Simulation summary

* (101) face of α-cristobalite SiO2 carrying 4.9 NH2 per nm², etch step (*O)3SiF + HF(g) + H2O(g) → (*O)2SiF2 + *OH + H2O(g) (HF breaking the Si-O back bond, with H2O as the proton's relay), periodic slab with a lateral area of 1.63 nm²: transition-state theory on r²SCAN+rVV10 (remark: this method missed its lab check on barriers; a proton is already shared or passed in the adsorbed state; other bonds change too; the surface is metastable, as it has a lower form) log10 of the forward rate constant (s⁻¹) at 25 °C, starting from the adsorbed reactant -10.2, log10 of the forward rate constant (s⁻¹) at 250 °C, starting from the adsorbed reactant -0.5, log10 of the forward rate constant (s⁻¹) at 600 °C, starting from the adsorbed reactant 4.6
* a-HfF4, ligand transfer F* + AlH(CH3)2 → H* + AlF(CH3)2, which hands H to a top Hf atom (originally bonded to 6 F), lateral cell area of 1.39 nm²: transition-state theory on HSE06-D3(BJ)//r²SCAN+rVV10 (remark: r2SCAN+rVV10 missed its lab check on barriers; a lower path may exist; one site of one small amorphous model; the barrier may be largely the molecule's release from another site; the products lie above the transition state) base-10 logarithm of the forward rate constant in s⁻¹ at 150 °C, with the adsorbed state as the initial state -1.1, base-10 logarithm of the forward rate constant in s⁻¹ at 250 °C, with the adsorbed state as the initial state 1.5, base-10 logarithm of the forward rate constant in s⁻¹ at 350 °C, with the adsorbed state as the initial state 3.2